bare (0001) face of ruthenium, reaction Ru(tmm)(CO)3 → Ru(tmm)(CO)2* + CO* (Ru(tmm)(CO)3 = tricarbonyl(trimethylenemethane)ruthenium) at a full inhibitor layer of (3-aminopropyl)triethoxysilane (bound by APTES → SiC9H22NO3* + ½ H2; 1.3 per nm²), 1.57 nm² surface unit cell | r²SCAN+rVV10 (remark: the inhibitors move aside, over an unknown barrier) | min of the two reacting Ru-C distances at the TS: 1.88 Å | longer reacting Ru-C distance at the transition state: 3.15 Å | saddle-point distance d_TS between the reacting Ru atoms: 2.86 Å
(110) face of molybdenum with a half monolayer of atomic oxygen adsorbed in threefold hollow positions (2×1 periodicity), reaction Ru(tmm)(CO)3 → Ru(tmm)(CO)2* + CO* (Ru(tmm)(CO)3 = tricarbonyl(trimethylenemethane)ruthenium) at a full inhibitor layer of butanethiol (bound by BuSH → C4H9S* + ½ H2; 5.0 per nm²), 1.82 nm² surface unit cell | r²SCAN+rVV10 | d(Ru–C) of the reacting pair at the TS: 3.48 Å | d(C–Mo) of the reacting pair at the TS: 2.85 Å
clean (100)-oriented TiN surface, reaction RuCpEt(CO)2 → Ru(C5H5)Et(CO)* + CO* (RuCpEt(CO)2 = dicarbonyl(cyclopentadienyl)(ethyl)ruthenium) at a full inhibitor layer of acetic acid (bound by AcOH → C2H3O2* + ½ H2; 5.6 per nm²), 1.78 nm² surface unit cell | r²SCAN+rVV10 (remark: an unconfirmed saddle) | d(Ru–C) of the reacting pair at the TS: 3.20 Å | d(C–Ti) of the reacting pair at the TS: 7.16 Å
bare Cu(111), reaction Ru(tmm)(CO)3 → Ru(tmm)(CO)2* + CO* (Ru(tmm)(CO)3 = tricarbonyl(trimethylenemethane)ruthenium) at a full inhibitor layer of 1,3-diisopropylimidazol-2-ylidene (bound by IiPr → IiPr*; 1.3 per nm²), less one molecule per cell,, 1.48 nm² cell | r²SCAN+rVV10 | d(Ru–C) of the reacting pair at the TS: 2.52 Å | d(C–Cu) of the reacting pair at the TS: 1.92 Å
CoSi2(111) (bare, Si-Co-Si termination), reaction Ru(tmm)(CO)3 → Ru(tmm)(CO)2* + CO* (Ru(tmm)(CO)3 = tricarbonyl(trimethylenemethane)ruthenium) at a full inhibitor layer of (dimethylamino)trimethylsilane (bound by SiMe3(NMe2) → SiC5H14N* + H*; 2.7 per nm²), less one molecule per cell,, 1.10 nm² surface unit cell | r²SCAN+rVV10 | d(Ru–C) of the reacting pair at the TS: 2.77 Å | d(C–Co) of the reacting pair at the TS: 2.82 Å